Calculated properties

According to PBEsol, the band of the O-H stretch of OH bonded to two Al (2 modes per cell) at the reacting site after the step O-H* + O-SiMe2(NMe2)* → (O)2SiMe2* + HNMe2 (earlier: SiMe2(NMe2)2 binds at O-H and loses NMe2 as HNMe2) on hydroxylated α-Al2O3(0001), with 15.3 bridging OH per nm² (1.4 nm² cell) (remark: the product may have lower forms) has an average length of the stretching bonds of 0.968 Å.
At the r2SCAN+rVV10 level, the band of the O-H stretch of OH bonded to Ge (one mode per cell) at the reacting site after the step H2O(g) → OH* + H* (at neighbouring atoms of two dimers in one row (bare Ge and bare Ge)) on clean 2×1-reconstructed Si(001) surface (cell covering 2.4 square nanometres) (remark: the product may have lower forms) shows an average length of the stretching bonds of 0.964 Å and a Cartesian interatomic force constant along the bond of 49.5 eV/Å².
At the rev-vdW-DF2 level, the band of the antisymmetric C-H stretch of CH3 bonded to N (the highest in wavenumber of 3 such; 9 modes per cell) at the reacting site after the step Hf(NMe2)4 → Hf(NMe2)3* + NMe2* on Ru(0001) covered by a quarter monolayer of hcp-hollow O in a (2×2) structure (cell covering 1.0 square nanometres) (remark: the product may have lower forms) shows an average length of the stretching bonds of 1.102 Å.
According to rev-vdW-DF2, the band of the symmetric Rh-N stretch of NH2 bonded to two Rh (2 modes per cell) at the reacting site after the step N2H4 → NH2* + NH2* (N2H4 dissociates at its N-N bond) on bare Rh(111) (1.0 nm² cell) (remark: the product may have lower forms) has an average length of the stretching bonds of 2.067 Å.